Calculated properties

formula  space group  functional  ε(0)  expt.
La2HgO2Se2  P42/nmc  DFT-r2SCAN  23.5  -
R-niobium pentoxide  -  DFT-r2SCAN  21.7  Nb2O5 (amorphous): static permittivity = 40